Computed values

When Cu on Zn's site next to N on O's site in wurtzite ZnO in P63mc (charge 0, spin 1, about C1 symmetry) is calculated with HSE, the total spin population on the Cu atoms is 0.78 electrons, the total spin population on the N atoms is 0.78 electrons, the total spin population on the O atoms is 0.32 electrons and the total spin population on the Zn atoms is 0.12 electrons.